Calculated properties

Cd2SiS4 (No. 121) / PBEsol, with HSE06's band energies / product of the electron mobility and the 3/2 power of the relative DOS effective mass 21 cm2/V·s / weighted hole mobility μ(m*_DOS/me)^(3/2) 39 cm2/V·s / μh ⊥ c (tetragonal, trigonal or hexagonal) 21 cm2/V·s / electron mobility along the c axis of a tetragonal, trigonal or hexagonal crystal 150 cm2/V·s / ambipolar mobility 42 cm2/V·s
CdIn10S16 (No. 115), no spin / DFT (r2SCAN) / G-modulus 22.5 GPa / Young's modulus (Y) 60 GPa
LaGeSe3 (No. 14) / r2SCAN+rVV10 / κL along a at room temperature (BTE, r2SCAN) 1.20 W m-1 K-1 / κ_lat,b (300 K, BTE, r2SCAN) 1.47 W m-1 K-1 / κL along c at room temperature (r2SCAN-BTE) 1.26 W m-1 K-1 / Λ50 at room temperature (phonon BTE, r2SCAN) 21.9 nm / lattice contribution to the thermal conductivity at room temperature (directional average, single isotope per element, r2SCAN + BTE) 1.31 W m-1 K-1 / fractional four-phonon contribution to the inverse lifetime of heat-carrying phonons at room temperature from Boltzmann transport theory at the r2SCAN level 6.2 %
Pr4GaGe3 (No. 25) / DFT-PBEsol (remark: 4f moments left out) / net magnetization 0.00 μB/atom